When substitutional C on the Al site (C_Al) in α-Al2O3 (off-centre C configuration, q = +1, n_def = 1 × 10^20 cm^-3, phonon–electron scattering omitted, directional avg.) is calculated with PBEsol (partly with r2SCAN force constants) + T-matrix and Boltzmann transport (remark: the same calculation in r2SCAN missed its lab check on dopants that give free carriers), the lattice thermal conductivity at 300 K (with only the defect's mass change) is 35.7 W/(m K).